DFT results

NiBiAtO6 (P-31c) was studied in r²SCAN+U, where its net magnetic moment equals 0.00 μB/atom.
Within HSE06, SnAu2BaS4 (I222) is found to have a calculated band gap of 1.51 eV.